Calculated properties

harmonic transition-state theory on optB88-vdW//rev-vdW-DF2 predicts that CH₃OH* dissociation to CH₂OH* + H* on O/Rh(111) with 11.9 O atoms/nm² (surface cell area 1.01 nm²) (remark: the same calculation in rev-vdW-DF2 missed its lab check on clean surfaces' barriers; the barrier may be too high, as the path starts above the reactants' lowest state; any barrier to entering the layer is left out) has a log10 of the reactive sticking probability at 300 °C, assuming no blocking by the layer of -5.7.

RPA@PBEsol//r2SCAN+rVV10 predicts that SiMe3(OMe) adsorbed on Si(111), with one H on each top Si atom (associative (non-dissociative) adsorption at 0.87 nm⁻²) (remark: not checked against measurements) has an energy of adsorption, negative when adsorption is favorable of -0.23 eV.